PBEsol gives wurtzite GaN doped with 50% Gd on the cation sites (zero pressure, one Ga24Gd24N48 SQS) (remark: not checked against measurements) a basal-plane static dielectric constant at fixed strain of 13.92 and a clamped static relative permittivity along the c axis of 18.19.
PBEsol gives wurtzite GaN co-doped with Zn (6.25% of cation sites) and Mo (2.08% of cation sites) (zero pressure, one Ga44Zn3MoN48 SQS) (remark: not checked against measurements) a basal-plane static dielectric constant at fixed strain of 10.95 and a clamped static relative permittivity along the c axis of 12.67.
r2SCAN+rVV10 predicts that wurtzite Al0.83Sc0.17N doped with 12.5% La on the cation sites (zero pressure, one Al34Sc8La6N48 SQS) has a basal-plane static dielectric constant at fixed strain of 11.34 and a clamped static relative permittivity along the c axis of 14.80.
PBEsol gives wurtzite ZnO doped with 66.7% Mg on the cation sites ((0001) film, equibiaxial strain 0%, one SQS realization, cell contents Mg32Zn16O48) (remark: not checked against measurements) a basal-plane static dielectric constant at fixed strain of 6.68 and a clamped static relative permittivity along the c axis of 7.95.